Ag5Cu3 in Amm2 by EAM (force field) (remark: without LO-TO splitting) -> highest zone-center phonon frequency 206 cm⁻¹
Ni3Cr5 in Cmmm, orthorhombic by MEAM (force field) (remark: doubtful: it relaxed to a cell whose proportions differ from the given one's by over 8%; without LO-TO splitting) -> highest zone-center phonon frequency 230 cm⁻¹